Simulation summary

gaseous AlMe2(AsH3), name: (arsine)dimethylaluminium | ωB97M-V//ωB97X-D3(BJ) | square root of the mean-square radius of the fragmented anion's excess-electron orbital 2.4 Å